DFT results

- RhMo (R-3m, No. 166), +1% biaxial strain in the (0001) plane: PET-OMAD-S (machine-learned potential) volume 14.5 Å³ per atom
- Ta3Nb2C5 (R-3m), -0.5% biaxial strain in the (0001) plane: PBE density of states within about 0.2 eV of the Fermi level 0.341 states/eV per atom, energy relative to the unstrained cell 1.046 meV/atom, mean in-plane stress, positive in tension -3.158 GPa
- LaCuSTe (P21/c), +0.75% biaxial strain in the (010) plane: r²SCAN computed smallest direct gap 0.693 eV
- Zn3Mg4O7 (R-3m, No. 166), R-3m order with 14% unlike pairs: MACE-MPA-0 (machine-learned potential) volume 9.9 Å³ per atom
- Mo4As3P (C2, No. 5): LDA density of states within about 0.2 eV of the Fermi level 0.657 states/eV per atom
- Cr2HgRb3Ge2 (Pmmn, No. 59): PBE volume 37.4 Å³ per atom
- MoWCr2N4 (Cm, No. 8), -2.4% biaxial strain in the (100) plane: PBE density of states within about 0.2 eV of the Fermi level 0.668 states/eV per atom, energy relative to the unstrained cell 22.68 meV/atom, mean in-plane stress, positive in tension -16.74 GPa
- MgZn5S6 (P3m1): PET-OMat-S (machine-learned potential) volume 20.7 Å³ per atom